compound  symmetry  system  functional  result
Y4AsP2Te  Cmmm  on the lattice of Sc4AsP2Te  PBEsol  lowest optical phonon frequency at Γ (imaginary shown as negative) 98.57 cm-1
KRhS2  P-3m1  -  r²SCAN+D3(BJ)-ATM  calculated band gap 1.39 eV
Ti3NbTa2C3  P3m1  -  HSE06  calculated band gap 0.00 eV
CuCa2B  R3m  -  HSE06  calculated band gap 0.00 eV
Ga5InP3Sb3  P3m1  -2% biaxial strain in the (11-20) plane  PBEsol  cell volume per atom 24.5 Å³ per atom
Zr2SSeTe2  P3m1  -  optB88-vdW  density of states within about 0.2 eV of the Fermi energy 0.522 states/eV per atom
Al2Mg6N  Fm-3m  on the lattice of Mg6In2N  WC  lowest optical phonon frequency at Γ (imaginary shown as negative) 121.2 cm-1
Hf2N (dihafnium nitride)  R-3m  -  PET-OMAD-S (machine-learned potential)  enthalpy of formation -1.33 eV/atom